Compound	Theory	Remark	Result
splitting of MoO(CH₃)F₃* into co-products MoOF₃* and CH₃* on the (110) face of molybdenum	harmonic transition-state theory on RPBE//rev-vdW-DF2	-	log10 of the forward rate constant in s⁻¹ at 200 °C 9.8; log10 of the forward rate constant in s⁻¹ at 300 °C 10.4; log10 of the forward rate constant in s⁻¹ at 400 °C 10.8; log₁₀(k_−1/s⁻¹), reverse step, per site with θ = 1 for each reacting adsorbate, T = 300 °C 2.1
the reaction cyclo[C(CHCH3)CHCHCHCH]* → cyclo[C(CHCH2)CHCHCHCH]* + H* on Rh(211)	harmonic transition-state theory on r²SCAN+rVV10//rev-vdW-DF2	the same calculation in rev-vdW-DF2 missed its lab check on barriers; the slab's lower magnetic state isn't used	log10 of the forward rate constant in s⁻¹ at 200 °C 10.3; log10 of the forward rate constant in s⁻¹ at 300 °C 10.7; log10 of the forward rate constant in s⁻¹ at 400 °C 11.0; log₁₀(k_−1/s⁻¹), reverse step, per site with θ = 1 for each reacting adsorbate, T = 300 °C 6.1; log10 of the reaction probability per gas-surface collision at 300 °C 0.0